At the WC level, cubic perovskite CdCsF3 in Pm-3m, cubic (+1% (001) biaxial strain) shows a calculated E_gap of 3.15 eV.
In the lab, In0.5Al0.5P (alloy, F-43m) shows a smallest direct gap of 2.61 eV (film, 6e+17 carriers per cm³, p-type cladding layer in laser structure, photoreflectance). At the GLLB-SC level, ordered In0.5Al0.5P in P3m1, trigonal (fixed InAlAs2 cell) shows a calculated E_gap of 2.00 eV.
According to GW (G₀W₀@PBE), hexagonal AlYO3 has a calculated E_gap of 5.39 eV.
Experiment gives ZnS (P63mc) a band gap of 3.85 eV (4H). According to r²SCAN, 4H-ZnS in P63mc (started as P63mc) has a calculated E_gap of 2.75 eV.
At the GGA-PBEsol level, RbKZn2F6 in P4/mmm shows a calculated E_gap of 3.66 eV.
In experiments on unstrained GaInO3 (β-Ga2O3 type, C2/m), the band gap is 3.3 eV (approximate). At the HSE06+D3(BJ) level, GaInO3 in R-3, rhombohedral (under uniaxial strain of +0.8% in the [0001] direction) shows a calculated E_gap of 3.43 eV.
According to GW (G₀W₀@PBE), Al3As2Sb in P3m1, trigonal has a calculated E_gap of 1.27 eV.
At the r²SCAN+rVV10 level, HgCdMgS3 in P3m1, trigonal shows a calculated E_gap of 1.10 eV.
When unstrained SiO2 (phase not stated) is measured, the band gap is 9.0 eV (300 K). At the PW91 level, orthorhombic tridymite (SiO2) in C222_1, orthorhombic (+2% biaxial strain in (001), no Poisson relaxation) shows a calculated E_gap of 5.63 eV.
According to HSE06@PBE, Al5GaAs6 in Cm, monoclinic (under uniaxial strain of +2% in the [100] direction) has a calculated E_gap of 1.70 eV.
According to LDA (VWN), CoRh in R-3m, rhombohedral has a calculated E_gap of 0.00 eV.
According to GGA-PBEsol, BaPbSn2O6 in Pm (on the lattice of BaPbTi2O6) has a calculated E_gap of 2.26 eV.